Computed values

Crystal & Space group & System & Functional & Result \\
\hline
CaY6Se8 & Fm-3m & substitutional S impurity at the Se site (5-fold site), 12.5% S doping & r2SCAN & lattice constant a 11.45 angstrom; average distance from the dopant site to its 5 nearest neighbors 2.793 angstrom; atomic volume change ΔΩ/Ω0 -1.333 % \\
Pt2AgS4 & P2/m & substitutional As impurity at the S site (next to 2 Ag and 2 Pt), sublattice concentration 1/16 & r2SCAN & lattice constant a 6.288 angstrom; unit cell dimension b 7.205 angstrom; lattice constant c 6.804 angstrom; average distance from the dopant site to its 4 nearest neighbors 2.548 angstrom; atomic volume change ΔΩ/Ω0 0.747 % \\
chalcopyrite AgInSe2 & I-42d & Mo substituting for In, 1 in 8 & r2SCAN & lattice constant a 6.122 angstrom; lattice constant c 11.87 angstrom; average distance from the dopant site to its 4 nearest neighbors 2.441 angstrom; atomic volume change ΔΩ/Ω0 -0.936 % \\
LaYAg2 & P4/mmm & - & r2SCAN & lattice constant a 3.699 angstrom; lattice constant c 7.514 angstrom; crystal density 7.164 g/cc; ⟨dNN⟩ 3.166 angstrom; closest atom–atom distance 3.108 angstrom \\
LaZnGa3 & I4mm & substitutional Al impurity at the Ga site (5-fold site), sublattice concentration 1/15 & r2SCAN & lattice constant a 4.372 angstrom; lattice constant c 10.42 angstrom; average distance from the dopant site to its 5 nearest neighbors 2.588 angstrom; atomic volume change ΔΩ/Ω0 0.278 % \\
In5Ga2P5As2 & Cm & substitutional Ge impurity at the Ga site (next to 4 P), sublattice concentration 1/6 & r2SCAN & lattice constant a 7.179 angstrom; unit cell dimension b 4.145 angstrom; lattice constant c 23.71 angstrom; average distance from the dopant site to its 4 nearest neighbors 2.497 angstrom; atomic volume change ΔΩ/Ω0 0.666 % \\
titanium disulfide & I41/amd & substitutional Pd impurity at the Ti site, sublattice concentration 1/8 & PBEsol & lattice constant a 6.801 angstrom; lattice constant c 9.565 angstrom; average distance from the dopant site to its 6 nearest neighbors 2.394 angstrom; atomic volume change ΔΩ/Ω0 -0.272 % \\
Ga3Al2N5 & Imm2 & substitutional Pb impurity at the Ga site (site 1 of 2), sublattice concentration 1/15 & r2SCAN & lattice constant a 3.166 angstrom; unit cell dimension b 15.87 angstrom; lattice constant c 4.476 angstrom; average distance from the dopant site to its 4 nearest neighbors 2.242 angstrom; atomic volume change ΔΩ/Ω0 2.358 % \\
CaZnSi & P63/mmc & substitutional Sn impurity at the Si site, 25% Sn doping & r2SCAN & lattice constant a 4.290 angstrom; lattice constant c 8.328 angstrom; average distance from the dopant site to its 3 nearest neighbors 2.477 angstrom; atomic volume change ΔΩ/Ω0 5.106 % \\
Mg2GaGe & P21/m & - & r2SCAN & lattice constant a 5.226 angstrom; unit cell dimension b 3.982 angstrom; lattice constant c 7.816 angstrom \\
CaPd3Al2 & P6/mmm & - & r2SCAN & lattice constant a 5.602 angstrom; lattice constant c 3.912 angstrom; crystal density 6.455 g/cc; ⟨dNN⟩ 2.654 angstrom; Pd–neighbour distance averaged over the 8 closest atoms 2.669 angstrom \\
Zr2Ru3NiSi3 & Amm2 & - & r2SCAN & lattice constant a 3.654 angstrom; unit cell dimension b 10.91 angstrom; lattice constant c 6.686 angstrom; crystal density 7.831 g/cc; ⟨dNN⟩ 2.487 angstrom; Si–neighbour distance averaged over the 9 closest atoms 2.591 angstrom \\
germanium telluride & - & 2D form & r2SCAN & lattice constant a 3.921 angstrom; height difference Δz between the highest and lowest atoms 1.539 angstrom \\
ZrTiTa2N4 & Pmm2 & substitutional Nb impurity at the Zr site, -1% biaxial strain in the (001) plane (indexed on the ordered cell), 1 in 4 & PBEsol & lattice constant a 2.962 angstrom; unit cell dimension b 5.356 angstrom; lattice constant c 5.203 angstrom; average distance from the dopant site to its 6 nearest neighbors 2.186 angstrom; atomic volume change ΔΩ/Ω0 -0.623 % \\
InAl2N2P & Cm & - & r2SCAN & lattice constant a 12.78 angstrom; unit cell dimension b 3.485 angstrom; lattice constant c 8.261 angstrom \\
RuCoNi & I4mm & Pt substituting for Ni, 1 in 9 & PBEsol & lattice constant a 2.557 angstrom; lattice constant c 10.61 angstrom; average distance from the dopant site to its 12 nearest neighbors 2.577 angstrom; atomic volume change ΔΩ/Ω0 1.688 % \\
Sr2PdNi3Sn4 & P-4m2 & - & r2SCAN & lattice constant a 4.553 angstrom; lattice constant c 10.28 angstrom \\
WAs & Cmcm & - & r2SCAN & lattice constant a 3.265 angstrom; unit cell dimension b 9.012 angstrom; lattice constant c 12.94 angstrom; crystal density 13.55 g/cc; ⟨dNN⟩ 2.574 angstrom; W–neighbour distance averaged over the 5 closest atoms 2.596 angstrom \\
Chevrel-phase Mo3Se4 & - & substitutional Cd impurity at the Mo site, sublattice concentration 1/12 & r2SCAN & lattice constant a 9.860 angstrom; lattice constant c 11.24 angstrom; average distance from the dopant site to its 9 nearest neighbors 2.879 angstrom \\
YAgSi & Pnma & - & r2SCAN & lattice constant a 7.134 angstrom; unit cell dimension b 4.210 angstrom; lattice constant c 8.012 angstrom; crystal density 6.207 g/cc; ⟨dNN⟩ 2.744 angstrom; closest atom–atom distance 2.641 angstrom \\
delta′-NbN & P63/mmc & Ba substituting for Nb, 1 in 24 & r2SCAN & lattice constant a 3.005 angstrom; lattice constant c 5.606 angstrom; average distance from the dopant site to its 6 nearest neighbors 2.442 angstrom; atomic volume change ΔΩ/Ω0 2.893 % \\
niobium(V) oxide & P-1 & substitutional Ge impurity at the Nb site, sublattice concentration 1/8 & HSE06 & lattice constant a 3.777 angstrom; unit cell dimension b 3.940 angstrom; lattice constant c 6.654 angstrom; average distance from the dopant site to its 6 nearest neighbors 1.895 angstrom; atomic volume change ΔΩ/Ω0 -2.379 % \\
La2RuN3 & Immm & - & r2SCAN & lattice constant a 3.681 angstrom; unit cell dimension b 3.796 angstrom; lattice constant c 13.24 angstrom \\
Mg2PbSnSe4 & Pmm2 & - & HSE06 & lattice constant a 4.035 angstrom; unit cell dimension b 5.902 angstrom; lattice constant c 8.299 angstrom \\
Ag3GaBi3S8 & R-3m & - & r2SCAN & lattice constant a 7.836 angstrom; lattice constant c 18.89 angstrom \\
Sn2Mo2S7Te & Cm & substitutional Nb impurity at the Mo site, sublattice concentration 1/6 & r2SCAN & lattice constant a 12.96 angstrom; unit cell dimension b 6.991 angstrom; lattice constant c 7.541 angstrom; average distance from the dopant site to its 7 nearest neighbors 2.648 angstrom; atomic volume change ΔΩ/Ω0 0.877 % \\
Hf2NbWC4 & P-1 & substitutional Mo impurity at the Nb site, sublattice concentration 1/4 & r2SCAN & lattice constant a 3.183 angstrom; unit cell dimension b 5.507 angstrom; lattice constant c 5.546 angstrom; average distance from the dopant site to its 6 nearest neighbors 2.246 angstrom; atomic volume change ΔΩ/Ω0 -0.469 % \\
Ca2Zn2Bi3 & P-1 & - & r2SCAN & lattice constant a 4.616 angstrom; unit cell dimension b 8.777 angstrom; lattice constant c 10.42 angstrom \\
Ge2Si3C5 & P1 & substitutional Ga impurity at the Ge site (next to 1 C), sublattice concentration 1/8 & r2SCAN & lattice constant a 3.051 angstrom; unit cell dimension b 4.510 angstrom; lattice constant c 8.549 angstrom; avg. dopant–NN distance 1.984 angstrom; atomic volume change ΔΩ/Ω0 -0.193 % \\
ScTiCu4GaAl & P4/mmm & substitutional Pb impurity at the Al site, sublattice concentration 1/4 & r2SCAN & lattice constant a 4.290 angstrom; lattice constant c 6.167 angstrom; average distance from the dopant site to its 8 nearest neighbors 2.726 angstrom; atomic volume change ΔΩ/Ω0 2.163 % \\
HfTi4C5 & I4/m & substitutional Ta impurity at the Ti site, sublattice concentration 1/12 & r2SCAN & lattice constant a 6.965 angstrom; lattice constant c 4.415 angstrom; average distance from the dopant site to its 6 nearest neighbors 2.204 angstrom; atomic volume change ΔΩ/Ω0 0.609 % \\
Mg2CdZn2Se5 & R3m & - & HSE06 & lattice constant a 4.160 angstrom; lattice constant c 51.17 angstrom; crystal density 4.461 g/cc; ⟨dNN⟩ 2.524 angstrom; closest atom–atom distance 2.465 angstrom \\